compound, symmetry, method, result
C11H9N5OS, "P-1, no. 2", DFT-HSE06, calculated smallest direct gap 4.29 eV; calculated band gap in the presence of spin-orbit coupling 4.29 eV
MgSc4C2Te, "P-6m2, no. 187", DFT-r2SCAN, EFG V_zz (Te) 1.82 ×10²¹ V/m²; quadrupole asymmetry parameter for tellurium 0.00
GaIn4Hf2, "P4/mbm, no. 127", DFT-r2SCAN, optical absorption per unit volume of a small spherical particle in water between 400 and 700 nm 13 μm²/μm³; optical absorption per unit volume of a small spherical particle in water between 700 and 1350 nm 4.5 μm²/μm³
NpPaRbO6, "Imma, no. 74", r2SCAN shifted to the HSE06 gap, photon energy at which the direct absorption coefficient reaches 1 μm⁻¹ 4.39 eV; calculated energy difference ΔE (absorption onset minus band gap) 0.62 eV; photon energy at which the direct absorption coefficient reaches 10 μm⁻¹ 4.52 eV; α_dir(589 nm) 0.00 per μm; theoretical maximum power conversion efficiency of a 0.5 μm thick solar cell from direct absorption 0.0 %
CaWO4, I41/amd, DFT-r2SCAN, E_coh with spin-orbit coupling 6.32 eV atom⁻¹
GaK2Sb2, "Pnma, no. 62", r2SCAN+rVV10 shifted to the HSE06 gap, index of refraction for a-polarized light (589 nm) 4.74; refractive index n along [010] at λ = 589 nm 2.50; refractive index for 589 nm light polarised parallel to the c-axis 3.36
Cr3B7O13I, F-43c, r2SCAN+U, Θ_CW -137 K
Ta, P-421m, DFT-r2SCAN, real part of the dielectric constant at a wavelength of 633 nm -1.5; imaginary relative permittivity (2nk) at 633 nm 30